compound  case  method  remark  result
amorphous SiO2 with 4.1 OH per nm²  band of the bend of OH bonded to Si (mixed with the motion of the slab's own bonds; antisymmetric Si-O stretch of OH bonded to Si; the 2nd highest in wavenumber of 4 such; 2 modes per cell), 1.5 nm² cell  r2SCAN+rVV10  such values missed their lab check in r2SCAN+rVV10; one small patch, and a learned potential made the glass  lower end of the band's harmonic frequency range 1049 cm⁻¹; highest harmonic normal-mode frequency within the band 1063 cm⁻¹; harmonic frequency (E ⊥ surface) 1061 cm⁻¹; IR frequency in the harmonic approximation, with the E-field along the surface 1050 cm⁻¹
a-InGaZnO4 (low density, 5.24 g/cc)  Ga atom (neighbours O at 1.88, 1.94, 2.00 and 2.04 Å; H at 1.59 Å; nearest metal Zn at 3.06 Å; 1.59 Å from the defect) at an O vacancy holding one H (charge 0; as H on metal; the missing O was bonded to 2 Ga and 1 Zn; nearest metals Ga at 1.8 Å, Ga at 2.0 Å, Zn at 2.3 Å, In at 3.4 Å and In at 3.9 Å)  r²SCAN  not checked against measurements; a learned potential made the glass; it may ionize in a larger cell; this method's Ga and In couplings were 30 to 70% too small in two measured radicals; the isotropic part lacks core polarization; this form is never the stable one in HSE06  A_iso(⁶⁹Ga) 285 MHz; ⁶⁹Ga hyperfine tensor eigenvalue closest to zero 272 MHz; ⁶⁹Ga hyperfine principal value (intermediate in magnitude) 272 MHz; ⁶⁹Ga HFC tensor principal value of greatest magnitude 311 MHz